{"compound": "CuNiSb", "space_group": "F-43m", "method": "r²SCAN", "D_calc [g/cm3]": 8.398, "mean nearest-neighbor separation [Å]": 2.502, "a-axis lattice constant [Å]": 5.779, "mean Cu-site bond distance (CN = 4) [Å]": 2.502}
{"compound": "AgSn3", "space_group": "R-3m", "method": "r²SCAN", "D_calc [g/cm3]": 7.456, "mean nearest-neighbor separation [Å]": 2.911, "a-axis lattice constant [Å]": 4.325, "mean Sn-site bond distance (CN = 6) [Å]": 3.007}
{"compound": "La2NiAg", "space_group": "P4/mmm", "method": "r²SCAN", "D_calc [g/cm3]": 7.449, "mean nearest-neighbor separation [Å]": 3.124, "a-axis lattice constant [Å]": 3.636, "c lattice constant [Å]": 7.493, "mean La-site bond distance (CN = 13) [Å]": 3.335}
{"compound": "Ga2AlBP4", "space_group": "P-42m", "method": "HSE", "D_calc [g/cm3]": 3.482, "mean nearest-neighbor separation [Å]": 2.163, "a-axis lattice constant [Å]": 5.253, "c lattice constant [Å]": 5.205, "average distance from the P site to the atoms in its nearest-neighbour shell [Å]": 2.053}